Q: What does HSE06+D3(BJ) give for SnGeTi2O8 (No. 47) (remark: doubtful: it includes the strain energy of another functional's geometry)?
A: The alloy formation enthalpy from the Pmmm parent compounds GeTiO4 and SnTiO4 is 16.16 meV/atom.